First-principles data

According to r²SCAN, an O atom (neighbours Ga at 1.91 Å (which has 4 O), Ga at 1.96 Å (4 O), Ga at 1.99 Å (4 O); 2.26 Å from the defect) at an O vacancy holding one H (charge 0; as H on metal; the missing O was bonded to 3 Ga; nearest metals Ga at 1.8 Å, Ga at 2.0 Å, Ga at 2.6 Å, Ga at 2.7 Å and Ga at 3.0 Å) in amorphous Ga2O3 (remark: not checked against measurements; a learned potential made the glass; it may ionize in a larger cell; this form is never the stable one in HSE06) has an isotropic ¹⁷O hyperfine coupling of -198 MHz, a principal ¹⁷O hyperfine value (smallest in size) of -186 MHz, a principal ¹⁷O hyperfine value (middle in size) of -187 MHz and a principal ¹⁷O hyperfine value (largest in size) of -222 MHz. At the PBEsol on rescaled r2SCAN geometries level, O bound to the Al vacancy in Al3Sc (Pm-3m) (O next to 3 Al and 2 Sc, including the vacancy's formation, O taken from H2O with release of H2, removed Al referred to the pure element) (remark: not checked against measurements) shows a solution energy (without zero-point energy) of 0.87 eV and a solution energy (with zero-point energy from r2SCAN) of 0.64 eV. At the LAK on r2SCAN geometries level, an In atom (bonded to 6 O; 3.77 Å from the defect) at an O vacancy holding one H (charge -1; as H on metal; the missing O was bonded to 2 In and 1 Ga; nearest metals Ga at 1.9 Å, In at 2.2 Å, In at 2.5 Å, In at 3.5 Å and In at 3.7 Å) in amorphous In-Ga-Zn-O (In:Ga:Zn = 3:1:1) (remark: such values missed their lab check, which had only other elements; a learned potential made the glass; it may ionize in a larger cell; metals trap two of the electrons, and in HSE06 such forms are almost never as stable as charge +1) shows a quadrupole coupling C_Q of ¹¹⁵In of 210 MHz. At the r2SCAN + a Boltzmann size-effect model level, alpha-Pt2Si ((100) top surface, current in that plane and perpendicular to [010], single crystal with fully diffuse surfaces) (remark: not checked against measurements; its bulk resistivity comes from a calculation that missed its lab check) shows a square-wire resistivity at 295 K (5 nm wide) of 15.0 μΩ cm, a square-wire resistivity at 295 K (10 nm wide) of 9.67 μΩ cm and a square-wire resistivity at 295 K (20 nm wide) of 6.72 μΩ cm. According to GGA-PBEsol, the coincidence interface of Rh(111) with Ti-terminated TiN(111) (matched at 16:13 surface cells, rotated by 13.9°, TiN strained by -0.4% and -0.4%) (remark: the same calculation in r2SCAN missed its lab check; an idealized interface; its electronic or magnetic state is unsure) has a work of adhesion of 5.68 J/m². According to PBEsol on HSE06 geometries, the mean line of the regular O atoms inside the amorphous InGaZnO4 in a stack of amorphous InGaZnO4 capped with amorphous SiO2 (model no. 2) (remark: one small model of the interface) has a standard deviation over atoms of the initial-state O 1s shift of 0.33 eV. According to CCSD(T)//ωB97X-D3(BJ), the reaction NiCl2(PH3)(g) → NiCl2(g) + PH3(g) (remark: not checked against measurements) has a bond dissociation energy at 0 K of 0.80 eV. At the B3LYP-D4/C-PCM level, the fourth transition state in the aqueous cleavage of the Si-N bond of Si(NH2)2(OH)-NHSiH3 (a cluster model of silicon nitride) by HF2⁻ (3 further explicit waters, etchant at 1 mol/L, associative path; at this point: Si-N breaks) shows a Si-N distance (bond to the leaving group) of 2.407 Å and a magnitude of the imaginary frequency of 142 cm-1. At the scalar-relativistic r2SCAN level, an isolated Cs⁰–La⁰ atom pair (lowest electronic state found, positive if the La end is positive) shows a dipole moment (1.4 Å apart) of 0.63 D, a dipole moment (1.5 Å apart) of 0.36 D, a dipole moment (1.6 Å apart) of 0.18 D, a dipole moment (1.8 Å apart) of 0.58 D, a dipole moment (2 Å apart) of 0.01 D and a dipole moment (2.2 Å apart) of -0.94 D. According to HSE, H adatom on a freestanding MoSi2N4 monolayer (remark: a shallow level, mostly set by the cell's size; depends on the cell's size; one charge is never the lowest in HSE06 (negative U); such values missed their lab check) has a transition level above valence band (+1/0) of 1.86 eV, a transition level below conduction band (+1/0) of 0.43 eV and a transition level relative to the vacuum level (+1/0) of -3.94 eV. At the ωB97M-V//ωB97X-D3(BJ) level, the gas-phase dissociative ionization e⁻ + CrMe2 → CrMe⁺ + CH3 + 2 e⁻ (remark: not checked against measurements) shows a thermochemical threshold energy at 0 K of 9.22 eV. According to r2SCAN-D4//PBE0-D3(BJ), the gas-phase reaction TiCl3(StBu) → TiCl3(SH) + Me2C=CH2 (remark: not checked against measurements) has a reaction enthalpy at 298 K of 83.9 kJ/mol. According to RPBE ΔSCF on r2SCAN+rVV10 geometries, a surface Mo atom (bonded to H and 10 Mo; level with the adsorbate-free surface's top heavy atom; one of 2 alike) beside reacted MeSH (split into CH3S (on Mo) and H (on Mo)) on pristine Mo(110) (coverage 0.89 per nm²) (remark: its lab check passed, but had no case like this; other products may be lower) has a core-level Mo 3d5/2 binding energy (from the Fermi level, calibrated to one measured line) of 227.73 eV and a core-level Mo 3d5/2 binding-energy shift (relative to the substrate's own line) of -0.17 eV. According to r²SCAN, H interstitial in amorphous Ga-Zn-O (Ga:Zn = 2:1) (charge -1, with H bonded to Zn at 1.67 Å, Zn at 1.72 Å, and 2.63 Å from the nearest O) (remark: a learned potential made the glass; this method's wavenumbers just missed their lab check) has a highest harmonic wavenumber of H of 1570 cm-1 and a Bader charge of H of -0.45 e. At the GGA-PBEsol level, polar orthorhombic (Pca21) Hf0.5Zr0.5O2 with Ta on 3.12% of the cation sites and N on 1.56% of the anion sites (stress-free, one quasi-random Zr16Hf15TaO63N cell, uniform polarization reversal with oxygen crossing the cation planes, through Pbcm) (remark: the same calculation in r2SCAN+rVV10 missed its lab check; real films switch at far lower fields) shows an intrinsic coercive field from the path's steepest slope (forward) of 18.5 MV/cm and an intrinsic coercive field from the path's steepest slope (backward) of 18.0 MV/cm. Measurements on TeZn (F-43m) find a defect level above the valence band of 79 meV, or 0.079 eV (for As, acceptor) and a defect level above the valence band of 73 meV (for As, acceptor, anion site). According to HSE, As at the Zn position in TeZn (F-43m) (remark: spin-orbit coupling matters here, and is left out; a charge may not be stable) has a transition level above valence band (+1/0) of 1.26 eV, a transition level below conduction band (+1/0) of 1.07 eV, a transition level above valence band (0/-1) of 1.48 eV, a transition level below conduction band (0/-1) of 0.84 eV, a transition level above valence band (-1/-3) of 2.19 eV and a transition level below conduction band (-1/-3) of 0.14 eV. According to HSE06 on r2SCAN geometries, a Ga atom (bonded to 4 O; 2.81 Å from the defect) at interstitial H (charge +1; as a hydroxyl; nearest metals Zn at 2.4 Å, Zn at 2.5 Å, Zn at 2.5 Å, Zn at 2.6 Å and Ga at 2.8 Å) in amorphous In-Ga-Zn-O (In:Ga:Zn = 1:3:6) (remark: such values missed their lab check; a learned potential made the glass) has a quadrupole coupling C_Q of ⁷¹Ga of 20.9 MHz. According to transition-state theory on r2SCAN+rVV10, the reaction HfCp(OMe)3 → Hf(C5H5)(OMe)2* + OMe* (HfCp(OMe)3 = (cyclopentadienyl)trimethoxohafnium) at a full inhibitor layer of acetic acid (bound by AcOH → C2H3O2* + ½ H2; 7.6 per nm²) on bare Ru(0001) (1.57 nm² cell, gas at 10 Pa) (remark: not checked against measurements; from a constrained structure, not a true saddle; the inhibitors move aside, over an unknown barrier; with estimated vibrations) has a Arrhenius activation energy of the reaction from the adsorbed state (250 °C) of 4.03 eV, a log10 of the prefactor of the reaction from the adsorbed state in s⁻¹ (250 °C) of 9.1, a log10 of the rate constant of the reaction from the adsorbed state in s⁻¹ (250 °C) of -29.7 and a log10 of the reaction probability per collision (250 °C) of -43.8. At the HSE level, an O atom (bonded to 3 Hf at 2.03 to 2.11 Å; 5.2 Å into the amorphous HfO2 from the interface) in a stack of bilayer of a-HfO2 on top of a-SiO2 (remark: one small model of the interface) shows an intrinsic-atomic-orbital (IAO) charge of O (ground state) of -0.76 e. According to r2SCAN molecular dynamics, one impact of a neutral 5 eV F atom on bare monoclinic HfO2(-111) (incident along the normal, on a line that passes 0.80 Å from O 1.2 Å below the top and 1.59 Å from Hf 1.2 Å below the top, slab at 0 K, at the moment of the greatest force on the projectile) (remark: the total energy wasn't well conserved; one trajectory, not a mean) has a kinetic energy of the projectile of 0.59 eV. According to r2SCAN-D4//ωB97X-D3(BJ), the gas-phase dissociative ionization e⁻ + FeI(CO)4 → Fe(CO)4 + I⁺ + 2 e⁻ (remark: not checked against measurements; includes a large, rough spin-orbit shift; a ground state's spin is unsure) has a thermochemical threshold energy at 0 K of 12.57 eV. At the HSE06 on r2SCAN+rVV10 geometries level, an antiparallel bilayer of MoS2 in AbA CbC stacking (sites lettered from the bottom, anions in capitals) (remark: not checked against measurements) shows a valence band maximum relative to the vacuum above (at Γ) of -5.986 eV, a share of the valence band maximum on layer 1 from the bottom of 50 %, a share of the valence band maximum on layer 2 from the bottom of 50 %, a conduction band minimum relative to the vacuum above (at K) of -4.222 eV, a share of the conduction band minimum on layer 1 from the bottom of 50 % and a share of the conduction band minimum on layer 2 from the bottom of 50 %. At the HSE level, CsCl-type TlY (Pm-3m) (r2SCAN structure) shows a mean Fermi velocity of 8.03 ×10⁵ m/s. According to HSE, t-HfO2:Yb (P42/nmc) with 6.25% Yb on the cation sublattice and 1.56% charge-compensating V_O on the O sublattice (stress-free, one quasi-random Hf30Yb2O63 cell) (remark: not checked against measurements; the tetragonal cell is distorted, and is tetragonal only on average; 4f levels left out) has a computed band gap (counting any defect levels) of 6.0 eV.